First-principles data

Formula, Case, Functional, Remark, Result
ZnSe(001) contacted by NbB2, -, r2SCAN, -, areal energy density of the interface 1.16 J/m^2
GaAs/Ge(001) heterojunction with Tl replacing an interfacial Ge atom, 1.55×10¹⁴ cm⁻², HSE06, -, ΔE_seg (bulk Ge → interface) -0.62 eV
"Si(110) contacted by NiSi2, with segregated Zn", -, r²SCAN with HSE06 band edges, this method failed its lab check, Schottky barrier height for electrons 0.46 eV; Schottky barrier height for holes 0.66 eV
amorphous HfO2/Ni3Lu interface, -, r2SCAN, a learned potential made the glass, work function of the separated electrode 3.386 eV; work per unit area to separate the interface without relaxation 3.011 J/m^2
YCrO3(100) on a SiC(110) [F-43m] substrate, -, r²SCAN+rVV10 with HSE06 band edges, -, Ev(YCrO3) - Ev(SiC) -1.75 eV; Ec(YCrO3) - Ec(SiC) 0.45 eV
Ge(110) contacted by TiOs, -, r²SCAN with HSE06 band edges, this method failed its lab check, Schottky barrier height for electrons 0.54 eV; Schottky barrier height for holes 0.11 eV
Pt(111)/CaF2(111) stack, -, r²SCAN+rVV10, -, interlayer distance at the interface 2.54 Å
β-Ga2O3/β-Al0.75In0.5Ga0.75O3 interface on a (001) β-Ga2O3 substrate, -, a dielectric-dependent hybrid + spin-orbit coupling, -, Ec(β-Al0.75In0.5Ga0.75O3) - Ec(β-Ga2O3) 0.061 eV; calculated bandgap of β-Ga2O3 5.041 eV; calculated bandgap of β-Al0.75In0.5Ga0.75O3 4.990 eV
Sb(0001) on WSi-ended W5Si3(110) (W5Si3 structure), -, r²SCAN+rVV10, -, separation work 2.20 J/m^2; adhesion energy Wad (capped at twice the metal's surface energy) 0.60 J/m^2; Young contact angle θY 0 degrees; interlayer distance at the interface 1.62 Å
AlN(0001) contacted by RuZn3, -, r2SCAN, -, areal energy density of the interface 1.68 J/m^2
Al(001)/polar orthorhombic hafnia-type ZrO2(210) stack, -, r²SCAN+rVV10, -, interlayer distance at the interface 2.06 Å
"ZnTe(100) on a cubic CdS(100) substrate, fit 2", -, r²SCAN+rVV10 with HSE06 band edges, -, Ev(ZnTe) - Ev(CdS) 1.35 eV